DFT results

## V₂P₃O₁₂ (#14)
r2SCAN+U results
b-axis electron effective mass: 13 m₀
electron effective mass at 10° from the a axis: 16 m₀
conduction-band effective mass at 10° from the normal to the (001) plane: 18 m₀

## Sr₇PoBr₁₂ (#148)
r2SCAN+rVV10 results
theoretical bandgap energy: 4.05 eV

## MnGeAsO (P4/nmm)
r2SCAN+rVV10 results
remark: elastically unstable
C11: 57.2 GPa
C12: 83.4 GPa
C13: 12.3 GPa
C33: 44.6 GPa
C44: 13.4 GPa
C66: 75.5 GPa

## MoZrPaO₆ (#163)
r2SCAN+U results
average molybdenum spin moment with its induced spin polarisation included: 3 Bohr magnetons

## Y2IrPtIn4 (Amm2)
r2SCAN results
C11: 119 GPa
C12: 100 GPa
C13: 74.4 GPa
C22: 150 GPa
C23: 78.8 GPa
C33: 151 GPa

## InMgSc₂N (#123)
r2SCAN results
mean Bader charge on scandium atoms: 1.54 e
mean Bader charge on magnesium atoms: 1.61 e
mean Bader charge on indium atoms: -2.51 e
mean Bader charge on nitrogen atoms: -2.19 e

## SnAgLa₂Se₅ (#36)
r2SCAN+rVV10 results
first-neighbor distance r(Ag–Se): 2.53 Å
first-neighbor distance r(Sn–Se): 2.71 Å
first-neighbor distance r(La–Se): 3.06 Å

## VRh2Pt3 (Fddd)
r2SCAN results
Curie transition temperature: 177 K
magnetic transition temperature (MFA): 196 K
Weiss temperature θW: 196 K
width of the magnon spectrum: 120 meV

## Hf₂Sc₂O₇ (#12)
r2SCAN results
effective mass mn* for electrons 11° away from [101]: 1.4 m₀
b-axis electron effective mass: 1.4 m₀
electron effective mass along a direction 22° from [001]: 4.3 m₀

## Ta2PdSe4S2 (C2/m)
r2SCAN+rVV10 results
mean Pd Bader volume: 18.5 Å³
mean Ta Bader volume: 12.5 Å³
mean Se Bader volume: 25.7 Å³
mean S Bader volume: 23.9 Å³

## CoLa₄Ge₂ (#11)
r2SCAN results
first-neighbor distance r(Co–Ge): 2.34 Å
first-neighbor distance r(La–Co): 2.39 Å
first-neighbor distance r(La–Ge): 3.02 Å

## CH₃CsN₂O (#19)
r2SCAN+rVV10 results
bulk modulus K: 24 GPa

## Bi₂In₆Ir (#38)
r2SCAN+rVV10 results
400–700 nm absorption cross section per volume of a sphere in water in the small-particle limit: 11 μm²/μm³
700–1350 nm absorption cross section per volume of a sphere in water in the small-particle limit: 3.0 μm²/μm³

## LaNiIrAl5 (Imm2)
r2SCAN results
cell volume per atom: 17.8 Å³ per atom

## Tl₃Eu (#221)
r2SCAN results
magnetic moment per atom: 0.00 μB/atom

## CeCd(PO4)2 (I-4m2)
HSE06 results
theoretical direct gap Eg^dir: 3.13 eV
theoretical band gap with SOC: 2.94 eV
theoretical direct band gap with SOC: 2.99 eV